Calculated properties

| crystal | symmetry | method | remark | calculated band gap Eg [eV] | experimental value |
|---|---|---|---|---|---|
| La₂Pt₂Pb | P4/mbm, no. 127 | r2SCAN+rVV10 | - | 0.00 | - |
| BaZnGe | I4₁md, no. 109 | r²SCAN | - | 0.00 | - |
| AgBiOI₂ | P2₁/m, no. 11 | GGA-PBEsol | - | 0.31 | - |
| tellurium(IV) oxide | P-42₁m, no. 113 | HSE | - | 3.87 | TeO2 (amorphous): optical gap 3.44 eV |
| FrFeMo₂O₈ | Pnma, no. 62 | r2SCAN+U | - | 2.98 | - |
| TlNi₂Se₃ | P-3m1, no. 164 | GGA-PBE | - | 0.00 | - |
| TlAgF6 | R-3 | HSE | - | 2.57 | - |
| RbSnF₃ | P2₁/m, no. 11 | HSE | - | 4.47 | - |
| copper aluminium disulphide | P3m1, no. 156 | HSE | - | 2.30 | CuAlS2 (I-42d): band gap 3.45 eV |
| Cs₂HgPdCl₆ | I4/mmm, no. 139 | HSE | - | 2.90 | - |
| TlBr₂ | I-42m, no. 121 | HSE | - | 2.46 | - |
| Er₄Sc₂O₉ | C2/m, no. 12 | HSE | 4f levels left out | 5.43 | - |
| magnesium metavanadate | C222, no. 21 | r2SCAN+U | - | 2.90 | - |
| SrNi(CN)₂ | I4₁/amd, no. 141 | r²SCAN | - | 0.49 | - |
| CsSbS₂ | C2/c, no. 15 | GGA-PBE | - | 1.93 | - |
| Zn3(SO4)2(TeO3) | P1 | HSE | - | 5.19 | - |
| KInI₂ | R-3m, no. 166 | HSE | - | 3.13 | - |
| AcAlF₆ | P4₂/mcm, no. 132 | HSE | - | 9.36 | - |
| Lu2CI2 | R-3m | HSE | - | 1.08 | - |
| CsWOF₅ | Imm2, no. 44 | HSE06+D3 | - | 6.26 | - |
| TiFeSi | P-62m, no. 189 | GGA-PBE | - | 0.00 | - |
| NaIrGe₄ | I4/mcm, no. 140 | r²SCAN | - | 0.00 | - |
| Cs₂KLaP₂ | Ibam, no. 72 | HSE | - | 1.95 | - |
| VO2 | I4/mmm | r2SCAN+U | - | 2.91 | VO2 (P21/c): band gap 0.7 eV (300 K) |